DFT results

vdW-DF3-opt1 gives CV6Zn2 (space group I4/mmm) a mean atomic volume of 12 Å³/atom.
HSE06+D3(BJ) predicts that Re2SSeTe2 (space group P3m1) has a mean atomic volume of 20 Å³/atom.
DFT (r2SCAN) predicts that O3RaZr (space group Pm-3m) has a mean atomic volume of 15 Å³/atom.
r²SCAN+rVV10 gives CaO4Ru (space group I4_1/a) (+1% biaxial strain in the (001) plane) a calculated band gap E_g of 0.7 eV.
PET-MAD-S 1.6 (machine-learned potential) gives TiHfSb (space group I4/mmm) a lowest zone-center optical phonon frequency (negative if imaginary) of 73.62 cm-1.
PET-MAD-S 1.6+D3(BJ) (machine-learned potential) gives CsRbSbF5 (space group Amm2) (+1.6% biaxial strain in the (100) plane) a mean atomic volume of 20 Å³/atom.
DFT-PBEsol predicts that CoCu2InSe4 (space group I-42m) has a v_t (polycrystal) of 1.836 km s⁻¹ and a Debye temperature Θ_D from the average sound velocity of 221.5 K.
DFT-PBEsol predicts that Al3CuNi2 (space group Imma) has a bulk elastic modulus of 135 GPa.
DFT-PBEsol predicts that Ag2BGaS4 (space group I-4) has a Debye temperature Θ_D from the average sound velocity of 273.5 K.
PET-OMAD-S (machine-learned potential) gives Cd2SSe (space group P-4m2) a mean atomic volume of 26 Å³/atom.
DFT-PBEsol predicts that Ba6ZrS8 (space group Fm-3m) has a formation enthalpy of -2.1 eV atom⁻¹.
r²SCAN+SOC gives GeSiTi2 (space group P2/m) (remark: doubtful) an average Fermi velocity of 3.634 10⁵ m/s.
r²SCAN+rVV10 predicts that BaFe2PAs (space group I4mm) (-1.5% uniaxial strain along [100]) has a mean atomic volume of 18 Å³/atom.
hybrid DFT (HSE06) gives AuHfLu2 (space group P4/mmm) (remark: without LO-TO splitting) a maximum zone-center phonon frequency (no LO-TO splitting) of 108 cm-1.
optB88-vdW gives Ag2CdS2Te2V (space group Fmm2) a magnetic moment per atom of 0.1 μ_B/atom.
DFT (r2SCAN) predicts that Hg3MnSe4 (space group P-42m) has a mean atomic volume of 28 Å³/atom.
DFT-PBEsol gives Ta4NbW (space group C2/m) a DOS within ~0.4 eV of E_F of 1.130 states/eV per atom, a modulus of rigidity (Hill average) of 70.44 GPa, a Hill-averaged Young's modulus of 190.7 GPa, a max. Γ phonon freq. (computed cell) of 210.2 cm-1, a formation energy referenced to the C2/m phases of Ta5W and Nb5W of -6.999 meV/atom and a ν_H of 0.354.
DFT-PBEsol predicts that Ga2MgO6Ti (space group R3) (remark: without LO-TO splitting) has a maximum zone-center phonon frequency (no LO-TO splitting) of 684 cm-1.
DFT-PBEsol gives Cs2KH6N3 (space group Cm) (remark: doubtful) a directional harmonic mean hole mass ⟨1/m_h*⟩⁻¹ of 3.388 m_0.
DFT (r2SCAN) predicts that MnS4V2 (space group P-1) (on the lattice of MnCr2S4) has a DOS within ~0.4 eV of E_F of 0.544 states/eV per atom and a largest local spin magnetic moment μ_spin of 4.222 μ_B.
DFT (r2SCAN) predicts that MgSeTe2Zn2 (space group Imm2) has a maximum distance from Zn to its first-shell neighbors of 2.651 angstrom.
hybrid DFT (HSE06) predicts that L12 NbRh3 (-1.5% biaxial strain in the (110) plane) (remark: without LO-TO splitting) has a maximum zone-center phonon frequency (no LO-TO splitting) of 257 cm-1.
hybrid DFT (HSE06) predicts that C2CsInS6 (space group R-3) has a calculated band gap E_g of 1.6 eV.
PET-OMat-S (machine-learned potential) gives GaNi2Pd (space group P4/mmm) (-0.8% biaxial strain in the (110) plane) an energy difference ΔE with respect to the unstrained lattice of 1.426 meV/atom and a half-trace of the in-plane stress tensor (compression negative) of -2.244 GPa.
hybrid DFT (HSE06) predicts that F6NiSn (space group R-3) (-1% uniaxial strain along [0001]) has a mean strain normal to the load axis of 0.537 %.
DFT (LDA) predicts that Ag2BeS4Sn (space group I-42m) has a calculated band gap E_g of 0.2 eV.
DFT-PBEsol gives LiBa2AgSb2 (space group P-6m2) a formation enthalpy of -0.9 eV atom⁻¹.
r²SCAN+SOC predicts that HfMgPt4Zn2 (space group P4/mmm) (on the lattice of MgHfRh4Zn2) has a DOS within ~0.2 eV of E_F of 0.485 states/eV per atom.
rev-vdW-DF2 gives Ag2InGaTe4 (space group I-4) (at 8 GPa) (remark: without LO-TO splitting) a maximum zone-center phonon frequency (no LO-TO splitting) of 226 cm-1.
DFT (r2SCAN) gives BiLaO6Zr (space group P312) (on the lattice of LaZrSbO6) a static ε_r of 19.
BEEF-vdW gives Bi3BrO4 (space group P4/mmm) a lowest zone-center optical phonon frequency (negative if imaginary) of 50.61 cm-1.
PET-MAD-S 1.6 (machine-learned potential) gives WNbSiN (space group Pmm2) a mean atomic volume of 13 Å³/atom.